Simulation summary

β-Si3N4, +1.6% uniaxial strain along [0001] by HSE06@PBE => calculated bandgap 5.36 eV; vs measured: unstrained Si3N4 (amorphous): band gap = 5.0 eV (stoichiometric)